Simulation summary

a-InGaZnO₄, O atom (neighbours In at 2.11 Å (which has 5 O), In at 2.12 Å (5 O), In at 2.13 Å (5 O); 2.81 Å from the defect) at an O vacancy (charge 0; the missing O was bonded to 1 In, 1 Ga and 1 Zn; nearest metals Ga at 1.7 Å, Zn at 1.8 Å, In at 2.4 Å, Zn at 3.2 Å and In at 3.4 Å); r2SCAN with half a core hole (remark: such values missed their lab check; a learned potential made the glass); shift of the onset of the O K-edge absorption (relative to the same atom without the defect) -0.06 eV; shift of the centroid of the O K-edge absorption (relative to the same atom without the defect) -0.07 eV